{"compound": "Cd7Te6Br2", "space_group": "P-4m2, No. 115", "method": "r2SCAN+rVV10", "formation energy per atom [eV atom⁻¹]": -0.60}
{"compound": "dicalcium nitride hydride (Ca2NH)", "space_group": "Fd-3m, No. 227", "method": "DFT-r2SCAN", "formation energy per atom [eV atom⁻¹]": -0.94}
{"compound": "Tc2Be", "space_group": "I4/mcm, No. 140", "method": "DFT-r2SCAN", "formation energy per atom [eV atom⁻¹]": -0.29}
{"compound": "rock-salt holmium monoantimonide", "method": "r2SCAN+rVV10", "formation energy per atom [eV atom⁻¹]": -1.37}
{"compound": "NaTi2N3", "space_group": "I4/mmm", "method": "DFT-r2SCAN", "formation energy per atom [eV atom⁻¹]": -1.48}
{"compound": "dilithium tetrafluoroberyllate (Li2BeF4)", "space_group": "I-42m, No. 121", "measured": "Li2BeF4 (R-3): formation enthalpy -2255.2 kJ/mol", "method": "r2SCAN+rVV10", "formation energy per atom [eV atom⁻¹]": -3.33}
{"compound": "LiMoO3", "space_group": "P21/c, No. 14", "method": "DFT-r2SCAN", "formation energy per atom [eV atom⁻¹]": -2.19}
{"compound": "AlBrCl4", "space_group": "P2/c, No. 13", "method": "rev-vdW-DF2", "formation energy per atom [eV atom⁻¹]": -1.16}
{"compound": "Li2CaGe2", "space_group": "I4/mmm, No. 139", "method": "DFT-PBE", "formation energy per atom [eV atom⁻¹]": -0.46}
{"compound": "Ti5WCuGe", "space_group": "Pmm2", "method": "DFT-PBEsol", "formation energy per atom [eV atom⁻¹]": -0.22}
{"compound": "LuYSb2", "space_group": "P4/mmm, No. 123", "method": "r2SCAN+rVV10", "formation energy per atom [eV atom⁻¹]": -1.30}
{"compound": "CaSnP2Se6", "space_group": "P-1, No. 2", "method": "DFT-r2SCAN", "formation energy per atom [eV atom⁻¹]": -0.66}
{"compound": "BaIr2B2", "space_group": "I4/mmm, No. 139", "method": "DFT-PBE", "formation energy per atom [eV atom⁻¹]": -0.51}
{"compound": "Li3BaCd2P3", "space_group": "P63/mmc", "method": "r2SCAN+rVV10", "formation energy per atom [eV atom⁻¹]": -0.74}
{"compound": "NaDyTi2O6", "space_group": "Pmc21, No. 26", "method": "DFT-r2SCAN", "formation energy per atom [eV atom⁻¹]": -3.36}
{"compound": "YMgPtIn4", "space_group": "P4/mmm", "method": "DFT-r2SCAN", "formation energy per atom [eV atom⁻¹]": -0.56}
{"compound": "BaOs4Sb12", "space_group": "Im-3", "method": "DFT-r2SCAN", "formation energy per atom [eV atom⁻¹]": -0.23}
{"compound": "zirconium(III) chloride (ZrCl3)", "space_group": "P63/mcm, No. 193", "measured": "ZrCl3 (phase not stated): formation enthalpy -179 kcal/mol (single crystal, 298.15 K)", "method": "r2SCAN+D4", "formation energy per atom [eV atom⁻¹]": -2.10}
{"compound": "Li2NiAl3", "space_group": "P3m1", "method": "DFT-PBE", "formation energy per atom [eV atom⁻¹]": -0.26}
{"compound": "Ti2NbB4", "space_group": "Immm", "method": "DFT-r2SCAN", "formation energy per atom [eV atom⁻¹]": -0.95}
{"compound": "CsBa2Ta3O10", "space_group": "P4/mmm", "method": "DFT-HSE06", "formation energy per atom [eV atom⁻¹]": -2.99}
{"compound": "ErTeI", "space_group": "Pmmn, No. 59", "method": "vdW-DF-cx", "formation energy per atom [eV atom⁻¹]": -1.38}
{"compound": "EuTe2", "space_group": "P4/nmm", "method": "r2SCAN+rVV10", "formation energy per atom [eV atom⁻¹]": -1.34}
{"compound": "BIBO (BiB3O6)", "space_group": "P2/c, No. 13", "method": "DFT-r2SCAN", "formation energy per atom [eV atom⁻¹]": -2.20}